{"formula": "PbSn7Te8", "sg": "#225", "xc": "r2SCAN+rVV10", "density [g/cm³]": 6.67, "energy above competing phases [meV/atom]": 2, "cohesive energy [eV/atom]": 3.27}
{"formula": "CuIn5S8", "sg": "F-43m", "xc": "r²SCAN", "density [g/cm³]": 4.81, "energy above competing phases [meV/atom]": -7, "cohesive energy [eV/atom]": 3.56, "measured": "Cu0.5In2.5S4 (alloy, spinel, Fd-3m): density 4.85 g/cm³ (X-ray density)"}
{"formula": "YNi3P3", "sg": "#139", "xc": "GGA-PBEsol", "density [g/cm³]": 5.98, "energy above competing phases [meV/atom]": 61, "states at Fermi level [per eV per atom]": 0.51}
{"formula": "LiHf2Ti4C3S6", "sg": "#12", "xc": "r²SCAN", "density [g/cm³]": 5.11, "energy above competing phases [meV/atom]": 146, "cohesive energy [eV/atom]": 5.95, "states at Fermi level [per eV per atom]": 0.20}
{"formula": "Li2WO4", "sg": "I41/amd", "xc": "r²SCAN", "density [g/cm³]": 5.83, "energy above competing phases [meV/atom]": -29, "cohesive energy [eV/atom]": 5.63}
{"formula": "ScZrCoAl3", "sg": "#164", "xc": "r²SCAN", "density [g/cm³]": 4.61, "energy above competing phases [meV/atom]": 7, "cohesive energy [eV/atom]": 4.75, "states at Fermi level [per eV per atom]": 0.37}
{"formula": "Ti2Mn3Co", "sg": "#194", "case": "NM calculation", "xc": "r²SCAN", "density [g/cm³]": 7.24, "cohesive energy [eV/atom]": 4.00, "states at Fermi level [per eV per atom]": 1.361}
{"formula": "Bi2Mg8O11", "sg": "P21", "xc": "r2SCAN+U", "density [g/cm³]": 5.58, "energy above competing phases [meV/atom]": 37}
{"formula": "Al12O17", "sg": "#194", "xc": "r²SCAN", "density [g/cm³]": 3.20, "energy above competing phases [meV/atom]": 127, "cohesive energy [eV/atom]": 6.26}
{"formula": "CuHf4S8", "sg": "#216", "xc": "r²SCAN", "density [g/cm³]": 6.24, "energy above competing phases [meV/atom]": 14, "cohesive energy [eV/atom]": 5.73, "states at Fermi level [per eV per atom]": 0.25}
{"formula": "Ba2SrMgTa2O9", "sg": "#164", "xc": "r²SCAN", "density [g/cm³]": 7.36, "energy above competing phases [meV/atom]": 5, "cohesive energy [eV/atom]": 6.58}
{"formula": "K3SiPo3", "sg": "C2/c", "xc": "r2SCAN+rVV10", "density [g/cm³]": 4.79, "energy above competing phases [meV/atom]": -22, "cohesive energy [eV/atom]": 2.91}
{"formula": "Sc4HfN3", "sg": "#194", "xc": "r²SCAN", "density [g/cm³]": 5.76, "energy above competing phases [meV/atom]": 53, "cohesive energy [eV/atom]": 6.20, "states at Fermi level [per eV per atom]": 0.38}
{"formula": "NaLiSiB3", "sg": "#164", "xc": "r²SCAN", "density [g/cm³]": 1.80, "energy above competing phases [meV/atom]": 113, "cohesive energy [eV/atom]": 4.41}
{"formula": "zinc-blende InP", "sg": "F-43m", "xc": "r2SCAN+rVV10", "density [g/cm³]": 4.75, "energy above competing phases [meV/atom]": -250, "cohesive energy [eV/atom]": 3.45, "measured": "density 4.78 g/cm³ (zincblende), cohesive energy 159 kcal/mol (zincblende)"}
{"formula": "Ni18Ge7Si2", "sg": "#160", "xc": "r²SCAN", "density [g/cm³]": 8.59, "energy above competing phases [meV/atom]": 5, "cohesive energy [eV/atom]": 4.78, "states at Fermi level [per eV per atom]": 0.26}
{"formula": "Ti22Ta2O49", "sg": "#25", "xc": "r2SCAN+U", "density [g/cm³]": 4.37, "energy above competing phases [meV/atom]": 38}
{"formula": "BaCu2Te2", "sg": "I4/mmm", "xc": "r2SCAN+rVV10", "density [g/cm³]": 6.80, "energy above competing phases [meV/atom]": 66, "cohesive energy [eV/atom]": 3.92}
{"formula": "Li5NbO5", "sg": "C2/m", "xc": "r²SCAN", "density [g/cm³]": 3.24, "energy above competing phases [meV/atom]": 10, "cohesive energy [eV/atom]": 5.03}
{"formula": "Ba6Sc2Al3IrO15", "sg": "#187", "xc": "r²SCAN", "density [g/cm³]": 5.58, "energy above competing phases [meV/atom]": 29, "cohesive energy [eV/atom]": 6.05}
{"formula": "Ta2VO3(AsO4)3", "sg": "#13", "xc": "r2SCAN+D4", "density [g/cm³]": 5.85, "energy above competing phases [meV/atom]": 7}
{"formula": "LaPd3S4", "sg": "#223", "xc": "r²SCAN", "density [g/cm³]": 6.28, "energy above competing phases [meV/atom]": -40, "cohesive energy [eV/atom]": 4.63, "states at Fermi level [per eV per atom]": 0.44}
{"formula": "Lu6PtCl10", "sg": "#2", "xc": "r2SCAN+rVV10", "density [g/cm³]": 6.00, "energy above competing phases [meV/atom]": 58, "cohesive energy [eV/atom]": 4.90}
{"formula": "Ba2H3(OH)", "sg": "#11", "xc": "r2SCAN+rVV10", "density [g/cm³]": 4.45, "energy above competing phases [meV/atom]": 5, "cohesive energy [eV/atom]": 3.52}
{"formula": "NbNiSi", "sg": "#62", "xc": "r²SCAN", "density [g/cm³]": 7.43, "energy above competing phases [meV/atom]": -48, "cohesive energy [eV/atom]": 5.99, "states at Fermi level [per eV per atom]": 0.61}
{"formula": "Ca2Ni3O8", "sg": "#12", "xc": "r2SCAN+U+rVV10", "density [g/cm³]": 4.49}
{"formula": "Sc2MnRh", "sg": "#225", "xc": "r²SCAN", "density [g/cm³]": 5.71, "energy above competing phases [meV/atom]": 88, "cohesive energy [eV/atom]": 4.68, "states at Fermi level [per eV per atom]": 0.58}
{"formula": "Ca2Be(SeO4)F4", "sg": "#119", "xc": "r²SCAN", "density [g/cm³]": 3.30, "energy above competing phases [meV/atom]": 8, "cohesive energy [eV/atom]": 4.97}
{"formula": "CaY2HfCON2", "sg": "#129", "xc": "r²SCAN", "density [g/cm³]": 6.76, "energy above competing phases [meV/atom]": 56, "cohesive energy [eV/atom]": 6.59, "states at Fermi level [per eV per atom]": 0.05}
{"formula": "ZnBe2O3", "sg": "Imm2", "xc": "r2SCAN+rVV10", "density [g/cm³]": 4.46, "cohesive energy [eV/atom]": 5.52}
{"formula": "Dy2O3 (dysprosia)", "sg": "#137", "xc": "r²SCAN", "density [g/cm³]": 8.30, "energy above competing phases [meV/atom]": 62, "measured": "Dy2O3 (Ia-3): density 8.16 g/cm³"}
{"formula": "ordered Sr1.5Ca0.5Pt", "sg": "#12", "xc": "r²SCAN", "density [g/cm³]": 5.54, "energy above competing phases [meV/atom]": 22, "cohesive energy [eV/atom]": 3.86, "states at Fermi level [per eV per atom]": 0.33}